Computed values

[transition-state theory on r2SCAN+rVV10 (no better than guessing on published processes)] bare TiN(100) versus amorphous SiO2 with 4.1 OH per nm², initial uptake of MoOF4 after the inhibitor bis(dimethylamino)dimethylsilane (100 Pa; a layer with a one-molecule gap in each cell wherever it stays), precursor at 10 Pa (remark: this method missed its lab check on sticking probabilities; first steps on ideal surfaces, not a film's selectivity; one patch of a glass that a learned potential made; the slab has a lower form; this approach missed its lab check on selectivity): log₁₀ of the uptake-rate ratio of TiN(100) to SiO₂ at 250 °C = 4.6